La2AuAl2 in C2/m was studied in DFT-r2SCAN, where its ε2 at 0.5 eV excluding the intraband (Drude) term equals 72, its ε2 at 0.75 eV excluding the intraband (Drude) term equals 46, its ε2 at 1 eV excluding the intraband (Drude) term equals 32, its ε2 at 1.25 eV excluding the intraband (Drude) term equals 27, its ε2 at 1.5 eV excluding the intraband (Drude) term equals 23 and its ε2 at 2 eV excluding the intraband (Drude) term equals 21.